Computed values

compound & symmetry & system & theory & result \\
\hline
L12 TaCo3 & Pm-3m & neutral Co vacancy, Co-rich & DFT (r2SCAN) & formation energy 1.86 eV \\
La2Ni2O5 & C2/c & (001) surface, ending in half a plane of O over half a plane of O and 2 Ni, from the bulk band edges & r²SCAN+U & ionization energy 5.08 eV \\